First-principles data

Formula, Symmetry, System, Functional, Remark, Result
Sn3PtSe8, C2/m, -, PBE+D3(BJ), doubtful: the gap is so narrow that the bands may be crossed or inverted, calculated minimum direct band gap 0.343 eV
InGaAl2P4, P3m1, +3% biaxial strain in the (0001) plane, DFT (LDA), -, softest optical mode frequency at q = 0 (negative if unstable) 54.20 cm-1
Si₃C₅, -, free-standing 2D crystal, DFT-HSE06, doubtful, conduction band minimum below the vacuum level 3.80 eV
Li₂CaSi (lithium calcium silicide), "P4/mmm, No. 123", "P4/mmm-ordered, unlike-pair fraction 67%", MACE-MPA-0 (machine-learned potential), -, atomic volume 21.0 A^3/atom
Na₃SrYSe₄ (sodium strontium yttrium selenide), "P4̄3m, No. 215", in the unit cell of Na₃CaYSe₄, DFT-PBE, -, hole effective mass (harmonic mean over directions) 1.187 m_e
α-PtO₂, "P3̄m1, No. 164", +1.2% isotropic strain within the (0001) plane, PBE+D3(BJ), -, softest optical mode frequency at q = 0 (negative if unstable) 489.2 cm-1; mean high-frequency relative permittivity 9.016
intermetallic RuAl, "P2₁3, No. 198", -, PET-MAD-S 1.6 (machine-learned potential), -, isotropic aggregate VP 6.205 km s⁻¹; polycrystalline shear wave velocity 3.270 km s⁻¹; Debye temperature from elastic wave velocities 453.3 K
CsKMnF₄ (cesium potassium manganese fluoride), "I4mm, No. 107", -, DFT-HSE06, -, calculated bandgap energy 4.32 eV
intermetallic MnPdAgIn, "F4̄3m, No. 216", -, DFT-PBEsol, -, unit cell dimension a 6.396 angstrom; D_calc 9.749 g/cc; average nearest-neighbour interatomic distance 2.770 angstrom
Mo₃TaS₆Se₂, "P3m1, No. 156", "-4.5% equibiaxial strain in (0001), other strain components zero", GFN1-xTB (tight binding), -, DOS within ~0.4 eV of EF 0.227 states/eV per atom; E_strain 45.66 meV atom⁻¹; avg. in-plane stress (+ = tension) -9.895 GPa
SiGe, Pmm2, +1.6% biaxial strain in the (001) plane, PET-OMat-S (machine-learned potential), -, atomic volume 22.4 A^3/atom
CoZnO₂ (cobalt zinc oxide), "P3m1, No. 156", -, DFT-PBE, not the ground state, unit cell dimension a 3.241 angstrom; lattice constant c 5.310 angstrom; D_calc 5.375 g/cc; average nearest-neighbour interatomic distance 1.983 angstrom; minimum distance from O to its nearest neighbors 1.980 angstrom; distance from oxygen to the furthest atom in its first coordination sphere 2.006 angstrom